Calculated properties

CoFe₃Ni₄ in P4/mmm; SCAN; DOS near EF (about ±0.2 eV): 0.613 states/eV per atom; spin polarization near the Fermi level: -54.10 %; largest atomic spin magnetic moment: 2.840 Bohr magnetons
As2Te5 in C2/m, +1% biaxial strain in the (100) plane; r²SCAN+D3(BJ); DOS near EF (about ±0.2 eV): 0.095 states/eV per atom
Fe₂Pt₅Zn in I4/mmm; DFT-LDA; DOS near EF (about ±0.2 eV): 0.843 states/eV per atom; spin polarization near the Fermi level: 6.73 %; largest atomic spin magnetic moment: 2.676 Bohr magnetons
AlB2-type zirconium boride, uniaxial strain ∥ [0001]: -1%; DFT (r2SCAN); DOS near EF (about ±0.2 eV): 0.107 states/eV per atom; elastic strain energy: 1.332 meV per atom; stress along the uniaxial loading direction (positive for tension): -4.086 GPa